Simulation summary

Formula	System	Functional	Remark	Shortest nonbonded distance from adsorbate Co to surface H [Å]	Largest change in Co-C bond length on adsorption [Å]	Largest change in C-C bond length on adsorption [Å]
CoCp2 adsorbed on amorphous Al2O3 with 7.2 OH per nm²	non-dissociative adsorption, θ = 0.90 nm⁻²	r2SCAN+rVV10	one small patch, and a learned potential made the glass; the surface is metastable, as it has a lower form	3.00	0.076	-0.036
CoCp(CO)2 adsorbed on α-cristobalite SiO2(101) with 2.4 OSiMe3 and 2.4 OH per nm²	coverage 0.61 per nm², intact	r2SCAN+rVV10	one of several forms of this termination	2.91	-0.045	-0.029